First-principles data

Cu7P (copper phosphide) in Fm-3m, No. 225, V_P⁰ center, calculated in a cell of 32 atoms
functional: GGA-PBEsol
N(E) within ~0.4 eV of E_F: 0.319 states/eV per atom

Co2Al3Si in Fd-3m, neutral C interstitial, 24-atom cell
functional: GGA-PBEsol
N(E) within ~0.4 eV of E_F: 0.460 states/eV per atom

V2AlC MAX phase in P63/mmc, Y substituting for V, 1 in 16
functional: r²SCAN
N(E) within ~0.4 eV of E_F: 0.529 states/eV per atom

Au5AgSb (gold silver antimonide) in P4/mmm, No. 123, Si_Sb center, 1 in every 4 substituted
functional: GGA-PBEsol
remark: doubtful
N(E) within ~0.4 eV of E_F: 0.347 states/eV per atom

BaIr8P4 in P-1
functional: TM
N(E) within ~0.4 eV of E_F: 0.424 states/eV per atom

Sc4GeC2Bi in P-6m2, No. 187, B_C center, 1 in every 8 substituted
functional: LDA
remark: doubtful: the cells may differ in a second way, such as a distortion that only some of them made, so their differences needn't come from the stated change
N(E) within ~0.4 eV of E_F: 0.375 states/eV per atom

BePb3S4 in P-43m
functional: SCAN
N(E) within ~0.4 eV of E_F: 0.120 states/eV per atom

Ba4Ca3Mg intermetallic in P4/mmm, No. 123, V_Ca⁰ center (12-fold site), calculated in a cell of 32 atoms
functional: GGA-PBEsol
N(E) within ~0.4 eV of E_F: 1.451 states/eV per atom